Calculated properties

## ordered HgSe0.2Te0.8 (I-4, tetragonal)
Stillinger-Weber (force field) results
V/N: 32.5 Å³/atom

## BeCd3Te3Se (R3m, rhombohedral)
GGA-PBEsol results
V/N: 29.3 Å³/atom

## Ti8CdCu3 (C2/m)
PET-MAD-S 1.6 (machine-learned potential) results
V/N: 16.0 Å³/atom

## Ca4Al3GaAs4O4 (Cm, monoclinic)
r²SCAN results
V/N: 18.6 Å³/atom

## Y4Mn3Re3Ni2Si8 (I-42m)
GGA-PBEsol results
V/N: 15.7 Å³/atom

## Sr2Ca2SiGe (Imma, orthorhombic)
optPBE-vdW results
V/N: 31.5 Å³/atom

## ordered Sr4Te0.5Se2.5 (C2/m, monoclinic)
r²SCAN results
V/N: 35.9 Å³/atom

## double perovskite LiLa2ReO6
GGA-PBEsol results
V/N: 12.2 Å³/atom